Crystal & Space group & System & Theory & Result \\
\hline
CaCdMg$_{2}$O$_{4}$ & Cmmm & ε$_{biax}$ = -1.5% in the (001) plane & r2SCAN+D3(BJ)-ATM & calculated band-gap energy 3.07 eV \\
CaMgO2 & Pmmn & +2.4% biaxial strain in the (001) plane, other dimensions held & DD-RSH-CAM & calculated lowest direct bandgap 7.127 eV \\
indium arsenate & I4$_{1}$/amd & - & SevenNet-0 (machine-learned potential) & C$_{44}$ 52.49 GPa; Voigt-Reuss-Hill Poisson ratio ν$_{VRH}$ 0.326; v$_{L}$ (polycrystal) 5.923 km s⁻¹; polycrystalline shear wave velocity 3.009 km s⁻¹; Debye temperature derived from elastic moduli 430.3 K \\
orthorhombic nickel germanide & Pnma & ε$_{biax}$ = -2% in the (001) plane & LDA & near-Fermi-level density of states (DOS, window half-width ≈ 0.2 eV) 0.360 states/eV per atom \\
barium yttrium oxide & Fd$\bar{3}$m & - & r2SCAN+D3(BJ)-ATM & average electron effective mass 0.47 m0 \\
IrPO4 & I41md & - & MACE-MPA-0 (machine-learned potential) & volume 9.8 A^3/atom \\
GeO$_{4}$Ti & I$\bar{4}$m2 & (110) plane strained biaxially by -3.6%, remaining dimensions unchanged & r2SCAN & ε(0) 14.7 \\
rutile ruthenium dioxide & - & ε$_{biax}$ = +2% in the (110) plane & r2SCAN & (110) out-of-plane strain -0.936 % \\